| compound | symmetry | method | formation energy [eV per atom] |
|---|---|---|---|
| cubic AuHfZn2 | F-43m | PBEsol | -0.32 |